First-principles data

1. reaction Ru(EtCp)(dmpd)* → Ru(CH3C(CH2)CHC(CH2)CH2)(EtCp)* + H* on Ru(10-15) precovered with 11.8 H per nm², 1.69 nm² cell, dmpd: 2,4-dimethylpentadienyl: r2SCAN+rVV10//rev-vdW-DF2 (remark: the same calculation in rev-vdW-DF2 missed its lab check on clean surfaces' barriers) activation energy (E_a) relative to the adsorbed reactant state 0.64 eV, transition-state level on the energy profile, with the gas-phase reactant as zero -2.66 eV
2. XeF2 adsorbed on bare GaN(10-10), coverage 1.01 per nm², reacted: split into Xe (unbound) and 2 × F (on Ga), 2 Xe-F bonds opened: ωB97M-V//r2SCAN+rVV10 (remark: not checked against measurements; other products may be lower) adsorption energy of the reacted state relative to the gas-phase molecule (negative if exothermic) -5.33 eV
3. gas-phase dissociation Cu(acac)(NCMe)⁻ (rearranged) → Cu(acac)⁻ + MeCN, NCMe: acetonitrile, acac: acetylacetonato: ωB97M-V//ωB97X-D3(BJ) (remark: not checked against measurements; the ion may have a lower form) energy change on dissociation at 0 K 0.87 eV
4. amorphous InGaO_x (In/Ga = 3/1), O atom (bonded to 2 In and 2 Ga; to 1 In and 2 Ga without the defect; 2.97 Å from the defect) at an O vacancy (charge 0; the missing O was bonded to 3 In and 1 Ga; nearest metals Ga at 1.6 Å, In at 2.0 Å, In at 2.3 Å, In at 2.7 Å and Ga at 3.4 Å): r²SCAN (remark: such values missed their lab check; a learned potential made the glass; it may ionize in a larger cell) C_Q (e²qQ/h) of ¹⁷O 4.62 MHz, EFG tensor asymmetry 0.70
5. Ge(100)-(2×1), with one OH and one H on each dimer, and every OH on the same side of the row, band of the bend of OH bonded to Ge (the higher in wavenumber of 2 such; one mode per cell) at the reacting site after the step O-H* + Hf(NEtMe)4 → O-Hf(NEtMe)3* + HNEtMe, 1.3 nm² cell: r2SCAN+rVV10 (remark: the product may have lower forms) harmonic frequency 1091 cm⁻¹
6. monoclinic hafnia [P2₁/c], Rh substitutional on Hf, charge +2, spin 3/2, about C1 symmetry, nucleus: O with 1 Rh at 2.13 Å and 3 Hf at 2.20 to 2.45 Å, 2.13 Å from the atom with the most spin: PBEsol on HSE06 geometries (remark: a lower, rearranged state exists) isotropic part of the ¹⁷O hyperfine tensor -3.25 MHz, electron–nuclear dipolar coupling constant T for ¹⁷O (A∥ = A_iso + 2T) -2.48 MHz, ¹⁷O quadrupolar coupling constant C_Q -4.46 MHz, Voronoi spin population of the atom 0.059 electrons
7. silicon [Fd3̄m], Se_Si at the 60° perfect dislocation, Burgers vector 1/2⟨110⟩, line along ⟨110⟩, glide plane (111), core structure: glide set, with a 5/7 ring and its core atoms paired along the line, one defect per 15.4 Å of line: r²SCAN (remark: not checked against measurements) ε(+2/+1) − E_VBM in the bulk 0.23 eV, ε(+1/0) − E_VBM in the bulk 0.58 eV
8. SiH₃N(CH₃)₂/(CH₃)₃CN-covered tetragonal MoSi₂(112) (Si-terminated, 2.4 (CH₃)₃CN/nm²), surface cell area 1.65 nm²: optB88-vdW//rev-vdW-DF2 (remark: the same calculation in rev-vdW-DF2 missed its lab check on clean surfaces; the clean surface's cell may differ in width; it binds differently on the clean surface) change in adsorption energy relative to the clean surface (positive = weaker binding) 0.79 eV
9. SiO₂ (amorphous, 4.1 surface OH per nm²), N atom (in a molecule with no bond to the surface; bonded to 2 C and Hf; one of 3 alike) of intact adsorbed HfCp(NMe2)3, at a coverage of 0.69/nm²: HSE06 ΔSCF on r2SCAN+rVV10 geometries (remark: not checked against measurements; one small patch, and a learned potential made the glass; the surface is metastable, as it has a lower form; at best metastable, as a reacted form is lower) nitrogen 1s core-electron binding-energy shift relative to N bonded to 2 C and Hf in gaseous HfCp(NMe2)3, averaged over 3 such atoms 0.62 eV
10. *SiH₂Cl₂ → *SiH₂Cl + *Cl on the Co/Si-terminated CoSi₂(110) facet: RPBE//rev-vdW-DF2 (remark: it probably has a faster way to split) transition-state level on the energy profile, with the gas-phase reactant as zero 0.90 eV
11. gaseous LaCp2(SiH3), name: bis(cyclopentadienyl)(silyl)lanthanum: G0W0@ωB97X-D3(BJ)//ωB97X-D3(BJ) (remark: not checked against measurements) binding energy of occupied level 1, counted from the highest, with levels of like energy grouped 7.4 eV, binding energy of occupied level 2, counted from the highest, with levels of like energy grouped 8.6 eV, binding energy of occupied level 3, counted from the highest, with levels of like energy grouped 9.0 eV, binding energy of occupied level 4, counted from the highest, with levels of like energy grouped 10.8 eV, binding energy of occupied level 5, counted from the highest, with levels of like energy grouped 12.3 eV, binding energy of occupied level 6, counted from the highest, with levels of like energy grouped 13.1 eV
12. clean AlN(101̄0) surface, ordered monolayer of the amine C4H11N (R-NH2 → RNH2*, R = butyl), surface density 4.32 molecules per nm², 2 in each cell: rev-vdW-DF2 (remark: protons moved, so the layer isn't quite the equation's product) number of gauche dihedrals in the tail chains 0 per cell, average number of bonds to the surface 1 per molecule, mean bonding distance between nitrogen in the molecule and aluminum in the surface 1.83 Å